First-principles data

[r2SCAN meta-GGA] Ag₂HgSnSeS₃ (#8): mass density = 5.78 g/cm3, energy relative to the most stable decomposition products = 6 meV/atom, E_coh per atom = 2.89 eV per atom